Calculated properties

Crystal; Symmetry; System; Theory; Index of refraction at λ = 532 nm (HSE06); Birefringence Δn (λ = 532 nm, HSE06 bands)
TeO2; P212121; wavelength: 532; HSE06; 2.19; 0.088